We ran r2SCAN on Fe3RhPt2 (#156) and found that its density of states within about 0.2 eV of the Fermi energy is 0.908 states/eV per atom, its spin polarization ratio near the Fermi energy is -27.62 % and its highest spin moment of any atom is 3.139 Bohr magnetons.
We ran HSE06 on TaRuCo2 (#139) (+1.6% biaxial strain in the (001) plane) and found that its density of states within about 0.2 eV of the Fermi energy is 0.485 states/eV per atom and its average Fermi velocity is 4.858 10⁵ m/s.
When Ge13SiC2 (Cm) is calculated with PBEsol, the computed band gap is 0.00 eV.
When BaNbP2 (#166) is calculated with RPA@r2SCAN, the formation energy from the elements is -0.88 eV/atom.